According to r²SCAN, Sc$_4$Rh$_2$Au (R$\bar{3}$m) has a C$_{abs}$/V of a small sphere in water (400–700 nm) of 19 μm²/μm³ and a C$_{abs}$/V of a small sphere in water (700–1350 nm) of 5.8 μm²/μm³.
At the r²SCAN level, La$_2$Au$_4$ZnGe$_3$ (P$\bar{4}$m2) shows a number of electrons in occupied 3d states per Zn atom of 10, a mean energy of the filled zinc 3d states measured from the Fermi level of -7.56 eV, a number of electrons in occupied 4s states per Ge atom of 1.5, a mean energy of the filled germanium 4s states measured from the Fermi level of -8.91 eV, a number of electrons in occupied 4p states per Ge atom of 3.1 and a mean energy of the filled germanium 4p states measured from the Fermi level of -3.39 eV.
According to r²SCAN, Th6C3N2H (C2/m) has a N(E$_F$) of 0.42 per eV per atom.
According to r²SCAN, Sr2CuSn3 (Fmmm) has a N(E$_F$) of 0.20 per eV per atom.